Simulation summary

With PBEsol with a finer k-mesh on r2SCAN+rVV10 geometries, we obtain for ferroelectric orthorhombic (Pca2_1) Hf₀.₅Zr₀.₅O₂(001) sandwiched between RhAl(110) electrodes under short-circuit conditions (t_FE = 8 cation layers, ordered alloy, RhAl (CsCl type) strained to match the FE, single domain, abrupt electrode/FE interfaces, P = 0 for cubic fluorite) (remark: the same calculation in r2SCAN+rVV10 missed its lab check; includes any change in the interface's bonding) a change in the electron barrier on polarization switching (pointing away from the electrode minus toward it) of -0.32 eV.
Calculations on an isolated Mo⁰–Te⁰ atom pair (lowest-energy state found, with respect to the isolated atoms) with scalar-relativistic LDA (remark: not checked against measurements) yield an interaction energy (0.35 Å apart) of 8466.2 eV, an interaction energy (0.4 Å apart) of 5811.5 eV, an interaction energy (0.45 Å apart) of 4174.8 eV, an interaction energy (0.5 Å apart) of 3103.9 eV, an interaction energy (0.6 Å apart) of 1782.4 eV and an interaction energy (0.7 Å apart) of 1028.5 eV.
With r2SCAN meta-GGA, we obtain for Co impurity in the Σ5 (001) twist GB of fcc Cu (1 solute atom per 0.64 nm²) (remark: not checked against measurements) a free-surface segregation energy from a substitutional site in bulk Cu (negative if bound) (solute left where the cleavage finds it) of 0.11 eV.
With DFT (PBEsol), we obtain for diffusion of Si atoms along the Σ5 (310) symmetric tilt grain boundary ([001] tilt axis) in bcc Mo (remark: the same calculation in r2SCAN missed its lab check) an energy of the substitutional Si above the most stable state of Si there of 0.00 eV and an energy of the Si interstitial or interstitialcy above the most stable state of Si there of 0.50 eV.
Calculations on body-centred cubic tungsten (110) substrate with a thin melt-quenched WO₃ coating (areal atomic density of layer 42 nm⁻², 2 samples averaged, 114 Å² periodic surface cell) with r2SCAN meta-GGA (remark: not checked against measurements; a learned potential made the layer) yield a fraction of reflected electrons that keep their in-plane wavevector of 0.35 and a fraction of electrons reflected into another band of 0.36.
With HSE06 hybrid DFT, we obtain for an arsenic–carbon defect pair (As_Si–C_Si) in α-quartz silicon(IV) oxide in P3₂21, trigonal (charge 0, spin 1/2, about C1 symmetry, nucleus: Si with 4 O at 1.61 to 1.62 Å, 3.18 Å from the atom with the most spin) (remark: this charge is never the stable one; the isotropic part lacks core polarization) an isotropic ²⁹Si hyperfine coupling a of -3.22 MHz and an axial ²⁹Si hyperfine coupling b (A∥ = a + 2b) of -1.95 MHz.
Calculations on the formation of the Ni(NH₂)⁺/Br⁻ ion pair in electron collisions with free NiBr(NH₂) molecules with CCSD(T)//ωB97X-D3(BJ) (remark: not checked against measurements) yield a thermochemical threshold energy at 0 K of 7.99 eV.
With CCSD(T)//ωB97X-D3(BJ), we obtain for the formation of the SnCl₂(OH)⁺/Cl⁻ ion pair in electron collisions with free SnCl₃(OH) molecules (remark: not checked against measurements) a thermochemical threshold energy at 0 K of 8.57 eV.
With DFT (PBEsol), we obtain for the oxygen interstitial in cubic diamond (carbon) (lowest-energy structure on the migration pathway) (remark: the same calculation in r2SCAN missed its lab check) a lowest principal value of the elastic dipole (positive if it expands the crystal) (charge 0) of 7.1 eV, a middle principal value of the elastic dipole (positive if it expands the crystal) (charge 0) of 10.4 eV and a highest principal value of the elastic dipole (positive if it expands the crystal) (charge 0) of 64.5 eV.
Calculations on a free-standing (001) film of 6 cation layers cut from polar orthorhombic (Pca21) Hf0.5Zr0.5O2 (polar axis c, Hf and Zr in alternate planes, with 2 NH3 taken up on each face per 26 Å² cell, faces named by its polarization as cut) with r2SCAN+rVV10 (remark: not checked against measurements; the film left that phase as it relaxed, and what it became depends on the search) yield a mean bond length of NH3 bound to 1 cation (at the polarization's positive face) of 2.35 Å, a mean Bader charge of NH3 bound to 1 cation (at the polarization's positive face) of 0.04 e, a mean bond length of O bound to 2 cations (at the polarization's positive face) of 2.04 Å, a mean Bader charge of O bound to 2 cations (at the polarization's positive face) of -1.29 e, a mean bond length of O bound to 4 cations (at the polarization's positive face) of 2.20 Å and a mean Bader charge of O bound to 4 cations (at the polarization's positive face) of -1.36 e.
With r2SCAN+rVV10, we obtain for a near-interface dangling-bond defect on a Si atom bonded to three C atoms, in SiO₂ on the polar (0001)/(000-1) surfaces of 4H-SiC (0.8 Å into the 4H-SiC from interface 1, the Si face, (0001), of 4H-SiC against SiO2, total charge 0, reaction: Si-H + NH3 → Si-NH2 + H2) (remark: one path at one site in one model; the bonds that change differ from those named; not checked against measurements) an energy of the initial state relative to the neutral passivated site alone and NH3 in the gas of -0.02 eV and an energy of the final state relative to the neutral passivated site alone and NH3 in the gas of 0.08 eV.
With ωB97M-V//ωB97X-D3(BJ), we obtain for the gas-phase protolysis SiHCl3 + N2H4 → SiCl3NHNH2 + H2 (remark: this method missed its lab check on activation energies) an activation enthalpy at 298 K (from separated reactants, singlet path) of 134.2 kJ/mol.
With DFT (PBEsol), we obtain for polar orthorhombic (Pca21) HfO2 with Eu on 6.25% of the cation sites and compensating vacancies on 1.56% of the O sites (stress-free, one quasi-random Hf30Eu2O63 cell, single domain, axis 1 the long one and 3 along the polarization as counted from fluorite) (remark: not checked against measurements) an elastic constant C11 of 365 GPa, an elastic constant C22 of 374 GPa, an elastic constant C33 of 370 GPa, an elastic constant C23 of 125 GPa, an elastic constant C13 of 115 GPa and an elastic constant C12 of 146 GPa.
Calculations on gaseous Rh(MeCp)(C4H6) (name: (butadiene)(methylcyclopentadienyl)rhodium) with binary-encounter-Bethe (BEB) theory on Hartree-Fock orbitals with an ωB97M-V threshold (remark: not checked against measurements; Hartree-Fock's electronic state may differ from DFT's) yield a peak total electron-impact ionization cross section of 28.3 Å² and an electron energy at the peak of the ionization cross section of 75 eV.
Calculations on the reaction Si-H* + MoOF4 → Si-F* + MoHOF3 on Si(100)-(2×1), with one H on each dimer atom (1.18 nm² cell) with HSE06-D3(BJ)//r2SCAN+rVV10 with a CCSD(T) cluster correction (remark: not checked against measurements) yield a reaction energy (from the separated reactants to the adsorbed products) of -0.62 eV.
With LAK on r2SCAN geometries, we obtain for an In atom (with a share of the trapped electrons; neighbours O at 2.16, 2.17 and 2.38 Å; nearest metal Zn at 2.71 Å; 5.19 Å from the defect) at interstitial H (charge -1; as a hydroxyl; nearest metals In at 2.5 Å, In at 2.7 Å, Zn at 2.8 Å, Zn at 2.8 Å and In at 2.9 Å) in amorphous In-Ga-Zn oxide (In:Ga:Zn = 2:1:1) (remark: such values missed their lab check, which had only other elements; a learned potential made the glass; the structure isn't a minimum in HSE06; metals trap two of the electrons, and in HSE06 such forms are almost never as stable as charge +1; includes a lasting rearrangement of the glass) a quadrupole coupling C_Q of ¹¹⁵In of 389 MHz and a field-gradient asymmetry η of 0.80.
Calculations on V_Ru–V_Ru divacancy in elemental ruthenium in P6₃/mmc, hexagonal with PBEsol + transition-state theory with r2SCAN vibrations (remark: the same calculation in r2SCAN missed its lab check on diffusion in compounds, but not in pure metals) yield a log10 of the defect's own diffusion coefficient in cm²/s at 300 °C (in the basal plane) of -14.5.
With HSE06 + one-dimensional multiphonon theory, we obtain for Al on Ga's site next to a vacancy of O in InGaZnO4 in P2/m (with its cations ordered, on the O site with 2 Ga + 2 Zn neighbours at a mean 1.99 Å, net spin 1 μB at charge +1 and 0 μB at charge 0, in a metastable form at charge +1) (remark: one charge is never the lowest (negative U); the pair isn't bound at some charges; near or past the s-wave limit, so it only shows fast capture; such values missed their lab check badly, and real capture can be far faster) a direct multiphonon capture cross-section at 300 K (electron capture at charge +1) of 2e-12 cm², a direct multiphonon capture cross-section at 150 K (electron capture at charge +1) of 4e-12 cm², a direct multiphonon capture cross-section at 450 K (electron capture at charge +1) of 1.3e-12 cm², a direct multiphonon capture coefficient at 300 K (electron capture at charge +1) of 4.6e-05 cm³/s and an activation energy of the capture cross-section near 300 K (electron capture at charge +1) of -0.03 eV.
Calculations on an O atom (bonded to 1 Ga and 3 Zn at 1.88 to 2.06 Å) in amorphous 2:1:3 indium-gallium-zinc oxide (melt-quench model no. 1, without defects) with r2SCAN meta-GGA (remark: such values missed their lab check; a learned potential made the glass) yield a quadrupole coupling C_Q of ¹⁷O of -1.48 MHz and a field-gradient asymmetry η of 0.33.
With binary-encounter-Bethe (BEB) theory on Hartree-Fock orbitals with an ωB97M-V threshold, we obtain for gaseous IrMe (name: methyliridium) (remark: not checked against measurements; Hartree-Fock's electronic state may differ from DFT's) a total electron-impact ionization cross section at 10 eV of 0.317 Å², a total electron-impact ionization cross section at 12 eV of 0.947 Å², a total electron-impact ionization cross section at 15 eV of 2.24 Å², a total electron-impact ionization cross section at 20 eV of 4.46 Å², a total electron-impact ionization cross section at 30 eV of 7.21 Å² and a total electron-impact ionization cross section at 50 eV of 9.19 Å².
Calculations on a Zn atom (neighbours O at 1.93, 1.95 and 1.96 Å; H at 1.68 Å; nearest metal Zn at 2.89 Å; 1.68 Å from the defect) at interstitial H (charge 0; as H on metal; nearest metals Zn at 1.7 Å, Zn at 1.9 Å, Ga at 2.9 Å, Zn at 3.6 Å and Ga at 3.7 Å) in amorphous Ga-Zn oxide (Ga:Zn = 1:2) with r2SCAN meta-GGA (remark: a learned potential made the glass; the structure isn't a minimum in HSE06; this form is never the stable one in HSE06) yield a net s spin on the atom (in its PAW sphere) of -0.011 electrons, a net p spin on the atom (in its PAW sphere) of 0.016 electrons and a net d spin on the atom (in its PAW sphere) of 0.085 electrons.
With a collision-limit estimate on CCSD(T)//PBE0-D3(BJ), we obtain for the gas-phase reaction Ba(acac)2 → Ba(acac) + acac (acac: acetylacetonato) (remark: not checked against measurements) a log10 of an upper bound on the high-pressure rate constant in s⁻¹ (200 °C) of -31.7, a log10 of an upper bound on the high-pressure rate constant in s⁻¹ (300 °C) of -22.6 and a log10 of an upper bound on the high-pressure rate constant in s⁻¹ (400 °C) of -16.3.
Calculations on Al(N(CH₃)₂)F₂(ads) on gamma-TiAl(110) (Al-terminated) with detailed balance with unit sticking on optB88-vdW//rev-vdW-DF2 (remark: the same calculation in rev-vdW-DF2 missed its lab check on binding energies) yield a log10 of the desorption rate constant in s⁻¹ (200 °C) of -8.2, a log10 of the desorption rate constant in s⁻¹ (300 °C) of -3.7 and a log10 of the desorption rate constant in s⁻¹ (400 °C) of -0.5.
With rev-vdW-DF2//r2SCAN+rVV10, we obtain for the reaction Ru(tmm)(CO)3 → Ru(tmm)(CO)2* + CO* (Ru(tmm)(CO)3 = tricarbonyl(trimethylenemethane)ruthenium) at a full inhibitor layer of benzenethiol (bound by PhSH → C6H5S* + ½ H2; 2.8 per nm²), less one molecule per cell, on clean (100)-oriented TiN surface (simulation cell cross-section 1.78 nm²) (remark: not checked against measurements) a reaction energy (from the separated reactants to the adsorbed products) of -0.63 eV.
With ωB97M-V/C-PCM//B3LYP-D4, we obtain for the breaking of the Si-N bond by HF₂⁻(aq) in SiN_x modeled as the cluster Si(NHSiH₃)₂(NH₂)-NHSiH₃ (associative attack at 1 molar etchant, with 3 more water molecules included explicitly) (remark: this method missed its lab check) a Gibbs energy of the fourth transition state relative to the separated reactants (Si-N breaks, 25 °C) of 25.3 kJ/mol and a Gibbs energy of the product complex relative to the separated reactants (25 °C) of -31.7 kJ/mol.
Calculations on gaseous Pt(CO)2(CNMe) (name: dicarbonyl(methyl isocyanide)platinum) with ωB97M-V without VV10//ωB97X-D3(BJ) (remark: not checked against measurements) yield a mean static electronic polarizability of 15.5 Å³.
With rev-vdW-DF2, we obtain for the surface reaction SiH₃Cl(a) → SiH₂Cl(a) + H(a) on the Si termination of CoSi₂(111) in the presence of 16.1 preadsorbed Si atoms per nm² (cell cross-section 1.12 nm^2) (remark: DFT didn't follow the whole path) a Si-H distance in the transition state (breaking bond) of 1.75 Å, a magnitude of the transition state's imaginary frequency (rigid slab) of 408 cm-1, a net Bader charge on the adsorbate in the transition state of -0.28 e and a zero-point correction to the forward barrier of -0.10 eV.
Calculations on Si(CH₃)₃ adsorbed on the Co (0001) facet with rev-vdW-DF2 yield a net Bader charge on the adsorbate of 0.00 e, a work function change on adsorption (one adsorbate per 0.85 nm²) of -0.63 eV and a highest harmonic wavenumber of the adsorbate of 3017 cm-1.
With DFT (PBEsol), we obtain for hafnium-vacancy-assisted migration of hafnium-site tungsten in polar orthorhombic hafnium(IV) oxide in Pca2₁, orthorhombic (path: the lowest for long-range travel along one line, charge -2) (remark: a rival form or path lies close; not checked against measurements) a migration volume (positive if pressure raises the barrier) of 0.3 Å³, a slope of the migration barrier with tensile biaxial strain in the (001) plane of 132 meV/% and a slope of the migration barrier with tensile strain under uniaxial stress along [100] of -40 meV/%.
With r2SCAN meta-GGA, we obtain for cobalt monoaluminide in Pm-3m, cubic (tensile axis ∥ [111], all other σ_ij = 0) (remark: run without spin, though a magnetic state lies lower at the highest stress) a true tensile stress (at 1% tensile strain) of 3.71 GPa, a true tensile stress (at 2.5% tensile strain) of 8.68 GPa, a true tensile stress (at 5% tensile strain) of 15.6 GPa, a true tensile stress (at 7.5% tensile strain) of 21.0 GPa, a true tensile stress (at 10% tensile strain) of 25.1 GPa and a true tensile stress (at 12.5% tensile strain) of 28.1 GPa.
Calculations on diffusion of interstitial fluorine in bcc wolfram (path: the lowest for long-range travel) with DFT (PBEsol) (remark: this method missed its lab check) yield a migration volume (positive if pressure raises the barrier) of 0.2 Å³, a slope of the migration barrier with tensile biaxial strain in the (110) plane (minimum over orientations) of -140 meV/%, a slope of the migration barrier with tensile biaxial strain in the (110) plane (maximum over orientations) of 34 meV/%, a slope of the migration barrier with tensile strain under uniaxial stress along [100] (minimum over orientations) of -69 meV/% and a slope of the migration barrier with tensile strain under uniaxial stress along [100] (maximum over orientations) of 32 meV/%.
Calculations on layered hexagonal Al₀.₆₇Sc₀.₃₃N (held flat) where O fills 12.5% of the anion sites and compensating vacancies fill 4.17% of the cation sites (no applied stress, one SQS realization with cell contents Al₃₀Sc₁₆N₄₂O₆) with r2SCAN+rVV10 yield an effective coordination number of Al of 4.5, a mean bond length of Al of 1.966 Å, an effective coordination number of Sc of 4.8, a mean bond length of Sc of 2.095 Å, an effective coordination number of N of 4.5 and a mean bond length of N of 2.005 Å.